Formula	Symmetry	Theory	Mean AM spin splitting at the HSE06 level [eV]
MnCN2	Pnnm	a study of an altermagnet's splitting in HSE06 (with r²SCAN's k-mesh correction)	0.053